Computed values

zinc-blende SiGe (space group F-43m, No. 216), P–P complex (P_{Ge}–P_{Si}), an ordered alloy, charge +1, spin 1/2, about C3v symmetry, nucleus: Si with 4 Ge at 2.40 Å, 7.95 Å from the atom with the most spin, mean of 3 alike by hybrid DFT (HSE06) (remark: the isotropic part lacks core polarization) → principal ²⁹Si hyperfine value (smallest in size) -16.7 MHz, principal ²⁹Si hyperfine value (middle in size) -17.1 MHz, principal ²⁹Si hyperfine value (largest in size) -21.0 MHz
free-standing HfO₂ slab (parent phase: cubic Fm-3m, orientation: (100), cation layers: 6), H₂O adsorbed on both faces, 2 per 25 Å² on each by HSE06 on r2SCAN+rVV10 geometries (remark: the same calculation in r2SCAN+rVV10 missed its lab check; the film left that phase as it relaxed, and what it became depends on the search; the bare film was held to its symmetry) → energy change from the bare film (per H2O taken up, negative if favorable) -2.386 eV